DFT results

We ran r²SCAN on PdVS2 (#160) and found that its spectral reflectance R(λ) at 450 nm is 49 %, its spectral reflectance R(λ) at 550 nm is 45 %, its spectral reflectance R(λ) at 633 nm is 42 % and its spectral reflectance R(λ) at 650 nm is 42 %.

We ran r²SCAN on Cu3Ag (I4/mmm) and found that its spectral reflectance R(λ) at 450 nm is 56 %, its spectral reflectance R(λ) at 550 nm is 67 %, its spectral reflectance R(λ) at 633 nm is 75 % and its spectral reflectance R(λ) at 650 nm is 79 %.

When Hf4NiPt (#97) is calculated with r²SCAN, the spectral reflectance R(λ) at 450 nm is 55 %, the spectral reflectance R(λ) at 550 nm is 57 %, the spectral reflectance R(λ) at 633 nm is 60 % and the spectral reflectance R(λ) at 650 nm is 61 %.

When SrMgInAl2 (Imm2) is calculated with r²SCAN, the spectral reflectance R(λ) at 450 nm is 60 %, the spectral reflectance R(λ) at 550 nm is 58 %, the spectral reflectance R(λ) at 633 nm is 60 % and the spectral reflectance R(λ) at 650 nm is 59 %.